Calculated properties

formula, space group, case, method, result
CaY2Se4, "Imma, orthorhombic", "P_Se (4-fold site), site fraction 1/32", PET-OMat-S (machine-learned potential), ΔE_sub 2.39 eV
AuCuIn2Sn4, "P3m1, trigonal", "V_Sn^× (next to 3 Au and 3 Cu), relative to the pure elements, supercell of 32 atoms", SevenNet-0 (machine-learned potential), defect formation enthalpy ΔHf 0.83 eV